| Compound | Space group | Case | Functional | Remark | Result |
|---|---|---|---|---|---|
| Zn(NO3)2 | R3 | - | r²SCAN+rVV10 | - | calculated 1L band gap 2.08 eV; calculated lowest single-layer direct bandgap 3.19 eV |
| Bi4As2Se3 | P-3m1 | - | HSE06 | - | calculated 1L band gap 0.82 eV |
| Mn3Sb2O4I4 | Cmce | - | HSE06 | - | calculated 1L band gap 3.01 eV |
| RbB$_{5}$O$_{6}$(OH)$_{4}$·2H$_{2}$O | Aea2 | - | HSE06 | - | calculated 1L band gap 6.76 eV |
| IrF$_{3}$ (iridium fluoride) | C2/m | - | HSE06 | - | calculated 1L band gap 4.02 eV |
| C$_{13}$H$_{14}$Cl$_{2}$N$_{2}$Pb | P2$_{1}$/m | - | HSE06 | - | calculated 1L band gap 3.63 eV |
| F5 Sb1 Sn1 | Pbcm | - | HSE06 | - | calculated 1L band gap 5.40 eV |
| BiUSe4 | C2/m | - | HSE06 | - | calculated 1L band gap 1.78 eV |
| O1 Sb2 Se2 | C2/m | - | r²SCAN+rVV10 | - | calculated 1L band gap 1.79 eV; calculated lowest single-layer direct bandgap 1.90 eV; calculated single-layer band gap including spin-orbit interaction 1.70 eV |
| Br2 Cd1 Cl2 In2 | C2/m | - | r²SCAN+rVV10 | - | calculated 1L band gap 3.19 eV; calculated lowest single-layer direct bandgap 3.32 eV |
| C$_{12}$H$_{8}$N$_{4}$Nd$_{2}$O$_{14}$ | C2/c | - | r²SCAN+rVV10 | 4f levels left out | calculated 1L band gap 3.73 eV; calculated lowest single-layer direct bandgap 3.82 eV |
| Ge1 H6 Na2 O6 | R$\bar{3}$ | - | HSE06 | - | calculated 1L band gap 5.87 eV |
| P | P$\bar{3}$m1 | - | r²SCAN+rVV10 | - | calculated 1L band gap 2.15 eV; calculated lowest single-layer direct bandgap 2.36 eV |
| Se6 Sn2 Te1 | C2/m | - | r²SCAN+rVV10 | - | calculated 1L band gap 0.76 eV; calculated lowest single-layer direct bandgap 1.42 eV; calculated single-layer band gap including spin-orbit interaction 0.73 eV |
| Lu1 P1 S4 | P2$_{1}$/c | - | HSE06 | - | calculated 1L band gap 3.38 eV |
| Co2MnTe3 | P21/m | - | r²SCAN+rVV10 | - | calculated 1L band gap 0.00 eV |
| NbSe$_{2}$ (niobium selenide) | P$\bar{6}$m2 | layer: kind 2 of 3 | HSE06 | - | calculated 1L band gap 0.50 eV |
| S3 Se1 Ti2 | R$\bar{3}$m | - | r²SCAN+rVV10 | - | calculated 1L band gap 0.00 eV |
| ZrTiTe$_{4}$ (zirconium titanium telluride) | P2/m | - | r²SCAN+rVV10 | - | calculated 1L band gap 0.00 eV |
| C$_{10}$H$_{12}$CuN$_{2}$O$_{8}$S$_{2}$ | P2$_{1}$/c | - | HSE06 | - | calculated 1L band gap 4.40 eV |
| Br4 Cl1 In1 Sn1 | C2/m | - | HSE06 | - | calculated 1L band gap 3.44 eV |
| CuC$_{6}$N$_{2}$H$_{4}$SCl | Ima2 | - | r²SCAN+rVV10 | - | calculated 1L band gap 0.54 eV; calculated lowest single-layer direct bandgap 0.57 eV |
| F7 K1 O4 Re2 | P2/c | - | HSE06 | - | calculated 1L band gap 5.09 eV |
| ScInTe$_{3}$ (scandium indium telluride) | Cmc2$_{1}$ | - | HSE06 | - | calculated 1L band gap 1.25 eV |